Simulation summary

Ge3Si6C (R3m) / DFT (LDA) (remark: doubtful: it includes the strain energy of another functional's geometry) / formation energy from the elements: 0.2 eV atom⁻¹
BPSe4(100) (I-4), film thickness 8.4 Å / optB86b-vdW (remark: doubtful: it includes the strain energy of another functional's geometry) / E_surf: 0.6 J/m2
Sr3CaIrO6 (R-3c), phosphorus atom occupying an oxygen lattice site, 1/24 substitution / HISS / calculated maximum gap around the Fermi energy: 2.020 eV / calculated energy gap between occupied and unoccupied states: 1.772 eV / net magnetic moment of the simulation cell (spin only): 3 μ_B / highest spin moment of any atom: 0.625 μ_B
Pt3In8Ga(111) (Pm-3m), film thickness 7.4 Å / DFT (r2SCAN) / electronic DOS in a window of about ±0.2 eV centered on the Fermi energy: 0.376 states/eV per atom
Rb2NiH4, slab cut parallel to the (100) plane, ~9 Å thick, indexed on the ordered crystal's axes, outermost H replaced by Cl / LDA+U / ionization energy: 5.4 eV
Mg5Pd4In4(101) (I4/m), film thickness 9.9 Å / DFT (PBEsol) / E_surf: 1.0 J/m2
TiPtSe4 (C2/m), ultrathin sheet, thickness of 3 layers / HSE12 (remark: doubtful: this k-mesh is coarse for a metal) / ionization energy: 5.9 eV
Fe3Ge (Pm-3m), tin atom occupying an iron lattice site, 4.17% Sn-doped / DFT (PBEsol) / doped-site bond distance d_avg, averaged over the 12 nearest neighbours: 2.644 Å / relative variation of the volume per atom: 2.030 %
In3Ga4AlN8 (R3m), neutral gallium vacancy (site 2 of 4), pure-element reservoirs, 48-atom supercell / DFT (PBEsol) / energy of formation: 7.2 eV
WRu3Si2 (P4/mmm), neutral interstitial nitrogen atom, 24-site supercell / rev-vdW-DF2 (remark: doubtful) / electronic DOS in a window of about ±0.4 eV centered on the Fermi energy: 0.408 states/eV per atom
LiPtSn (F-43m) / DFT (LDA) / electronic DOS in a window of about ±0.4 eV centered on the Fermi energy: 0.463 states/eV per atom
ZrTiMo2Si4 (Pmm2), neutral Si vacancy (next to 3 Mo, 6 Si, 2 Ti and 1 Zr), 32-atom cell / DFT (r2SCAN) / electronic DOS in a window of about ±0.4 eV centered on the Fermi energy: 0.678 states/eV per atom